The reaction O-H* + Ru(chd)(CO)3 → O-Ru(CO)3(chd·H)* (Ru(chd)(CO)3 = tricarbonyl(1,3-cyclohexadiene)ruthenium) at a full inhibitor layer of bis(dimethylamino)dimethylsilane (bound by SiMe2(NMe2)2 + H* → SiC4H12N* + C2H7N; 2.1 per nm²) on non-crystalline SiO2 with 4.1 surface OH groups per square nanometer (lateral cell area 1.45 nm², under 10 Pa of gas) was studied in transition-state theory on r2SCAN+rVV10 (remark: not checked against measurements; from a constrained structure, not a true saddle; one patch of a glass that a learned potential made; the slab has a lower form; with estimated vibrations), where its log10(A / s⁻¹) for the reaction from the adsorbed state at 250 °C equals 12.5 and its log10 of the rate constant from the adsorbed state in s⁻¹ at 250 °C equals -29.7. Within transition-state theory on r2SCAN+rVV10, the reaction Hf(OiPr)4 → C12H27HfO4* + H* (by C-H scission; Hf(OiPr)4 = tetraisopropoxohafnium) at a full inhibitor layer of aniline (bound by aniline → C6H6N* + ½ H2; 2.0 per nm²) on bare W(110) (1.48 nm² cell, gas at 10 Pa) (remark: not checked against measurements; with estimated vibrations) is found to have a log10(A / s⁻¹) for the reaction from the adsorbed state at 250 °C of 13.1 and a log10 of the rate constant from the adsorbed state in s⁻¹ at 250 °C of -0.7. Within transition-state theory on r2SCAN+rVV10, the reaction [C2H5O]* + Ru(tmm)(CO)3 → [C2H5O]Ru(tmm)(CO)2* + CO (Ru(tmm)(CO)3 = tricarbonyl(trimethylenemethane)ruthenium) at a full inhibitor layer of ethanol (bound by EtOH → C2H5O* + ½ H2; 6.7 per nm²), less one molecule per cell, on bare TiN(100) (1.78 nm² cell, gas at 10 Pa) (remark: not checked against measurements; from a constrained structure, not a true saddle; with estimated vibrations) is found to have a log10(A / s⁻¹) for the reaction from the adsorbed state at 250 °C of 11.3 and a log10 of the rate constant from the adsorbed state in s⁻¹ at 250 °C of -24.0. Within transition-state theory on r2SCAN+rVV10, the reaction O-H* + Ru(C6H6)(chd) → O-Ru(chd)(C6H6·H)* (Ru(C6H6)(chd) = (benzene)(1,3-cyclohexadiene)ruthenium) on amorphous MoO3 with 4.1 OH/nm² (model of the native oxide on Mo) (lateral cell area 1.46 nm², under 10 Pa of gas) (remark: this method missed its lab check on sticking probabilities; a lower path may exist; from a constrained structure, not a true saddle; its electronic state is in doubt; one patch of a glass that a learned potential made; with estimated vibrations) is found to have a log10(A / s⁻¹) for the reaction from the adsorbed state at 250 °C of 12.5 and a log10 of the rate constant from the adsorbed state in s⁻¹ at 250 °C of -8.8. Within transition-state theory on r2SCAN+rVV10, the reaction [C5H14NSi]* + Hf(OiPr)4 → OiPr* + [C5H14NSi]Hf(OiPr)3* (Hf(OiPr)4 = tetraisopropoxohafnium) at a full inhibitor layer of (dimethylamino)trimethylsilane (bound by SiMe3(NMe2) → SiC5H14N* + ½ H2; 1.9 per nm²) on bare Ru(0001) surface (lateral cell area 1.57 nm², under 10 Pa of gas) (remark: not checked against measurements; an unconfirmed saddle; with estimated vibrations) is found to have a log10(A / s⁻¹) for the reaction from the adsorbed state at 250 °C of 11.4 and a log10 of the rate constant from the adsorbed state in s⁻¹ at 250 °C of -3.3. The reaction SiH3(NSi2H6) → SiH3* + NSi2H6* on bare Cu(111) surface (lateral cell area 0.88 nm², under 10 Pa of gas) was studied in transition-state theory on r2SCAN+rVV10 (remark: this method missed its lab check on sticking probabilities; with estimated vibrations), where its log10(A / s⁻¹) for the reaction from the adsorbed state at 250 °C equals 13.0 and its log10 of the rate constant from the adsorbed state in s⁻¹ at 250 °C equals 3.3. Within transition-state theory on r2SCAN+rVV10, the reaction nPrCOOH → C4H7O2* + H* (by C-H scission; nPrCOOH = butanoic acid) on bare Mo(110) surface (lateral cell area 1.12 nm², under 10 Pa of gas) (remark: this method missed its lab check on sticking probabilities; with estimated vibrations) is found to have a log10(A / s⁻¹) for the reaction from the adsorbed state at 250 °C of 12.9 and a log10 of the rate constant from the adsorbed state in s⁻¹ at 250 °C of 9.1. Within transition-state theory on r2SCAN+rVV10, the reaction Si-H* + MoO2Cl2 → Si-Cl* + MoHO2Cl at a full inhibitor layer of butylphosphonic acid (bound by BuPO3H2 + H* → PC4H10O3* + H2; 5.1 per nm²) on H-passivated Si(100)-2×1 with each dimer atom bonded to one H (lateral cell area 1.18 nm², under 10 Pa of gas) (remark: not checked against measurements; a higher saddle may lie on the way; from a constrained structure, not a true saddle; the true top may be higher; with estimated vibrations) is found to have a log10(A / s⁻¹) for the reaction from the adsorbed state at 400 °C of 12.3 and a log10 of the rate constant from the adsorbed state in s⁻¹ at 400 °C of -6.7. Within transition-state theory on r2SCAN+rVV10, the reaction Ru(tmm)(CO)3 → Ru(tmm)(CO)2* + CO (Ru(tmm)(CO)3 = tricarbonyl(trimethylenemethane)ruthenium) at a full inhibitor layer of ethanol (bound by EtOH + OH* → C2H5O* + H2O; 4.1 per nm²), less one molecule per cell, on non-crystalline TiO2 with 4.1 surface OH groups per square nanometer (lateral cell area 1.46 nm², under 10 Pa of gas) (remark: not checked against measurements; an unconfirmed saddle; one patch of a glass that a learned potential made; with estimated vibrations) is found to have a log10(A / s⁻¹) for the reaction from the adsorbed state at 250 °C of 12.7 and a log10 of the rate constant from the adsorbed state in s⁻¹ at 250 °C of -3.6. The reaction HfCp2Cl2 → Hf(C5H5)Cl2* + C5H5* (HfCp2Cl2 = dichlorobis(cyclopentadienyl)hafnium) on bare Pt(111) surface (lateral cell area 1.07 nm², under 10 Pa of gas) was studied in transition-state theory on r2SCAN+rVV10 (remark: this method missed its lab check on sticking probabilities; a lower, reacted state exists; its electronic state is in doubt; the saddle covers only part of the step; the saddle may be that of another motion; with estimated vibrations), where its log10(A / s⁻¹) for the reaction from the adsorbed state at 250 °C equals 12.5 and its log10 of the rate constant from the adsorbed state in s⁻¹ at 250 °C equals 8.2. Within transition-state theory on r2SCAN+rVV10, the reaction O-H* + PH2(tBu) → O-PH2* + isobutane (PH2(tBu) = (tert-butyl)phosphine) on non-crystalline Al2O3 with 7.2 surface OH groups per square nanometer (lateral cell area 1.11 nm², under 10 Pa of gas) (remark: this method missed its lab check on sticking probabilities; one patch of a glass that a learned potential made; other bonds change too; the slab has a lower form; with estimated vibrations) is found to have a log10(A / s⁻¹) for the reaction from the adsorbed state at 250 °C of 13.1 and a log10 of the rate constant from the adsorbed state in s⁻¹ at 250 °C of -14.5. The reaction N-H* + Ru(tmm)(CO)3 → N-Ru(CO)3(tmm·H)* (Ru(tmm)(CO)3 = tricarbonyl(trimethylenemethane)ruthenium) at a full inhibitor layer of butyltrihydroxysilane (bound by Si(nBu)(OH)3 + NH2* → SiC4H11O3* + NH3; 3.4 per nm²) on amorphous Si3N4 surface with 4.3 NH2 nm⁻² and 4.3 NH nm⁻² (lateral cell area 1.16 nm², under 10 Pa of gas) was studied in transition-state theory on r2SCAN+rVV10 (remark: not checked against measurements; from a constrained structure, not a true saddle; its edge-sharing tetrahedra may be unusually reactive; one patch of a glass that a learned potential made; the slab has a lower form; with estimated vibrations), where its log10(A / s⁻¹) for the reaction from the adsorbed state at 250 °C equals 13.2 and its log10 of the rate constant from the adsorbed state in s⁻¹ at 250 °C equals -28.2. Within transition-state theory on r2SCAN+rVV10, the reaction O-[C4H12NSi]* + HfCl4 → O-HfCl3* + [C4H12NSi]Cl* at a full inhibitor layer of bis(dimethylamino)dimethylsilane (bound by SiMe2(NMe2)2 + H* → SiC4H12N* + C2H7N; 2.3 per nm²), less one molecule per cell, on hydroxylated m-ZrO2(-111) with 4.5 × 10¹⁴ bridging OH/cm² (lateral cell area 1.33 nm², under 10 Pa of gas) (remark: not checked against measurements; with estimated vibrations) is found to have a log10(A / s⁻¹) for the reaction from the adsorbed state at 250 °C of 13.1 and a log10 of the rate constant from the adsorbed state in s⁻¹ at 250 °C of -11.0.